Task: estimate the r2SCAN+rVV10 result for initially bare Pt(111), after adsorbing 3.7 I per nm² (0.80 nm² cell) (remark: from a provisional projection; r2SCAN+rVV10's magnetism here may be an artefact).
Answer: mean ICOHP of the intact Pt–Pt back bonds before modification, for surface Pt bonded to 1 I of the added atoms -1.08 eV and ICOHP_avg,after of retained Pt–Pt back bonds for surface Pt coordinated by 1 added I -1.04 eV